DFT results

ordered Ga₀.₇₅Al₀.₂₅P₀.₅As₀.₅ in #156 was studied in GGA-PBEsol, where its lowest zone-center optical phonon frequency (negative if imaginary) equals 49.55 cm^-1.
BeAl₂Te₃Se in #1 (+3% axial strain along [100] at fixed cross-section) was studied in GGA-PBEsol, where its lowest zone-center optical phonon frequency (negative if imaginary) equals 72.44 cm^-1, its average high-frequency dielectric constant equals 7.841 and its isotropically averaged refractive index n(λ → ∞) equals 2.800.
CaMnAs in #129 was studied in HSE06+D3(BJ) (remark: doubtful), where its lowest zone-center optical phonon frequency (negative if imaginary) equals 111.6 cm^-1.
Within HISS, VFe₄AlSi₂ in #166 is found to have a lowest zone-center optical phonon frequency (negative if imaginary) of 240.6 cm^-1.
HgZn₅S₄Te₂ in #146 was studied in HSE06, where its lowest zone-center optical phonon frequency (negative if imaginary) equals 42.61 cm^-1.
PtGe2 in Pnnm (+1% biaxial strain in the (001) plane) was studied in GGA-PBEsol, where its lowest zone-center optical phonon frequency (negative if imaginary) equals 73.45 cm^-1.
ZrWSe₂Te₂ in #156 was studied in r2SCAN+rVV10, where its lowest zone-center optical phonon frequency (negative if imaginary) equals 25.14 cm^-1.
Sn4SiGe5 in Imm2 (-3% biaxial strain in the (010) plane, other dimensions held) was studied in MACE-MPA-0 (machine-learned potential), where its lowest zone-center optical phonon frequency (negative if imaginary) equals 32.92 cm^-1.